MACE-MPA-0 (machine-learned potential) gives S5 Se1 Zn6 in No. 146 a cell volume per atom of 20.8 Å³ per atom. DFT (PBEsol) predicts that Ca1 Pd2 Zn2 (100) in No. 139 (6.1 Å film) has a work function Φ of 3.92 eV. DFT-LDA gives neutral v_Pd in Ge1 Pd3 Sr2 in No. 166 (24-atom cell, from the pure elements) (remark: doubtful: it includes the strain energy of another functional's geometry) a formation energy of 1.71 eV. HSE06 hybrid DFT gives neutral v_Sr in Sr1 Te2 in No. 140 (48-atom cell, Te-rich) (remark: doubtful: it includes the strain energy of another functional's geometry) a formation energy of 0.99 eV. DFT (PBEsol) gives C4 Nb1 Ta2 W1 (112̄0) in No. 160 (4.7 Å film) a work function Φ of 4.40 eV. HSEsol gives Ge1 Te4 Zn2 (101) in No. 121 (21.3 Å film) a computed min. direct gap of 1.689 eV. HSE06+D3(BJ) predicts that Ta_V in H2 O3 V1 in No. 15 (12.5% Ta) (remark: doubtful) has a computed largest gap near E_F of 1.765 eV. HSE06 hybrid DFT gives Mn1 Pd1 Pt4 in No. 12 (remark: not the ground state; doubtful) a mixing enthalpy with respect to C2/m MnPt₅ and C2/m MnPd₅ of 15.83 meV per atom. BEEF-vdW gives Au_Cu in L12 Cu₃Zn (1 in 24) a N(E) within ~0.4 eV of E_F of 0.280 states/eV per atom. HISS gives Ir_Pt in La1 Pd1 Pt2 Si2 in No. 12 (1 in 8) a N(E) within ~0.4 eV of E_F of 0.249 states/eV per atom. r²SCAN+rVV10 predicts that Sb_W (site 1 of 3) in Mo1 S5 Te3 W3 in No. 156 (1 in 9) has a lattice constant a of 3.309 Å, a lattice parameter c of 26.65 Å, an average distance from the dopant site to its 6 nearest neighbors of 2.811 Å and an atomic volume change ΔΩ/Ω_0 of 2.159 %. HSE06 hybrid DFT predicts that Au1 Cu1 Ge2 La1 in No. 119 (remark: doubtful: it includes the strain energy of another functional's geometry) has a ΔH_f of -0.65 eV atom⁻¹. HISS predicts that Ni1 Y1 Zn3 (001) in No. 11 (13.0 Å film) has a work function Φ of 3.27 eV. r²SCAN+D3(BJ) gives N substituting for O (site 1 of 4) in MgSn2ZnO4 in Pm (1 in 16) a lattice constant a of 4.054 Å, a b-axis length of 4.032 Å, a lattice parameter c of 6.981 Å, an average distance from the dopant site to its 4 nearest neighbors of 2.128 Å and an atomic volume change ΔΩ/Ω_0 of 0.179 %. DFT (PBEsol) predicts that Ag1 Pd8 Zn2 (100) in No. 12 (6.5 Å film) has a specific surface energy of 1.82 J m⁻². DFT-LDA gives the (010) surface of Al2NP in Cm (6.9 Å film) (remark: doubtful: it includes the strain energy of another functional's geometry) a specific surface energy of 1.13 J m⁻².